| Crystal | Space group | Case | Theory | Remark | Result |
|---|---|---|---|---|---|
| Cd4S3Cl2 | I-4m2 | (001) surface | r2SCAN+rVV10 | - | ionization energy 7.4 eV |
| manganese aluminum oxide Mn₃Al₃O₈ | No. 12 | - | HSE06 | - | formation energy per atom -2.6 eV/atom |
| InO₄Sb | No. 14 | - | r2SCAN+rVV10 | - | net magnetic moment μ 0.0 μ_B/atom |
| tungsten iron boride WFeB₂ | No. 26 | - | r2SCAN | - | V/N 9 Å³/atom |
| thallium ruthenium oxide Tl₈Ru₈O₂₇ | No. 5 | - | r2SCAN+U | - | shear modulus μ 66 GPa; E 176 GPa |
| As₃Ga₅S₃ | No. 25 | Hᵢ center | r2SCAN+rVV10, against HSE06's band edges | - | donor ionization energy 0.33 eV; acceptor level position above E_v 1.42 eV; distance of the deepest charge transition level from the closer band edge 0.33 eV; ΔE_form(H_i, q = +1) at the VBM 0.02 eV |
| barium platinum oxide Ba₃₅PtO₃₆ | No. 38 | - | r2SCAN0 | - | V/N 20 Å³/atom |
| Ba3SnSe3S | R3m | - | r2SCAN+rVV10 | - | net magnetic moment μ 0.0 μ_B/atom |
| HfGeO4 | I41/a | - | G₀W₀@r2SCAN (with r2SCAN's spin-orbit coupling added) | - | calculated G0W0+SOC direct band gap 7.03 eV; calculated G₀W₀+SOC gap difference E_g(direct) − E_g(fundamental) 0.14 eV |
| iron cobalt germanide Fe₂CoGe | No. 216 | (110) surface | r2SCAN | - | specific surface energy 1.9 J/m2 |
| zirconium germanide Zr₅Ge₄ | No. 62 | - | r2SCAN | - | net magnetic moment μ 0.0 μ_B/atom |
| BBe₆N₄ | No. 164 | - | HSE06 | - | calculated VBM–CBM gap 0.0 eV |
| magnesium indium gallium selenide Mg₅In₄Ga₄Se₁₇ | No. 82 | (121) surface | r2SCAN+rVV10 | perhaps lowered by a distortion | specific surface energy 0.6 J/m2 |
| Ba₄OSb₂ | No. 129 | - | an optimally tuned hybrid (PBE-based, with a spin-orbit correction) | - | calculated energy difference ΔE_g between the smallest direct and fundamental band gaps using the optimally tuned (OT) hybrid 0.00 eV |
| Ba₂GaO₆Sb | No. 225 | - | r2SCAN | - | clamped-ion permittivity ε_∞ computed with the r2SCAN functional 4.56 |
| strontium platinum oxide SrPtO₃ | No. 185 | - | HSE06 | - | calculated direct band gap 3.76 eV |
| lithium indium vanadium oxide Li₃InV₂O₈ | No. 212 | - | r2SCAN | - | V/N 10 Å³/atom |
| indium aluminum sulfide InAlS₃ | No. 169 | - | HSE06 | - | calculated direct band gap 2.86 eV; density 3.14 g/cm³; signed distance to the hull of all other phases (positive above) 30 meV atom⁻¹ |
| GeO₃Zn | No. 15 | - | HSE06 | - | formation energy per atom -1.6 eV/atom |
| lithium rhodium oxide LiRh₂O₄ | No. 10 | - | r2SCANh | - | calculated VBM–CBM gap 0.2 eV |
| strontium ruthenium oxide Sr₂Ru₃O₈ | No. 12 | - | r2SCAN+rVV10 | - | elongation of the Wulff polyhedron 1.07; equilibrium crystal shape (ECS) flatness 1.13; percentage of total facet area from the dominant form in the equilibrium morphology 33 %; ⟨γ⟩_Wulff 1.14 J/m2; formation energy at a particle size of 5 nm -1.717 eV/atom; sphericity of the equilibrium crystal shape 0.92 |
| NaLi₅Cu₃Sn₃ intermetallic | No. 156 | - | r2SCAN | - | formation energy per atom -0.3 eV/atom |
| GeTeTh₂ (0001) | No. 166 | - | PBEsol | - | vacuum work function 4.3 eV |
| MgIn2Te4 | I-4 | - | PBEsol | - | shear modulus μ 13 GPa; E 34 GPa |